Task: estimate the transition-state theory on HSE06-D3(BJ)//r2SCAN+rVV10 with a CCSD(T) cluster correction result for the etch step (*O)3Si(SH) + HF(g) + H2O(g) → (*O)2SiF(SH) + *OH + H2O(g) (HF breaking the Si-O back bond, with H2O as the proton's relay) on hydroxylated α-cristobalite SiO2(101) (4.9 OH/nm², single silanols) (periodic slab with a lateral area of 1.63 nm²) (remark: r2SCAN+rVV10 missed its lab check on barriers; the products lie above the transition state).
Answer: log10 of the rate constant of crossing the barrier in s⁻¹ (from the adsorbed state, 25 °C) -12.8, log10 of the rate constant of crossing the barrier in s⁻¹ (from the adsorbed state, 250 °C) -1.8 and log10 of the rate constant of crossing the barrier in s⁻¹ (from the adsorbed state, 600 °C) 4.2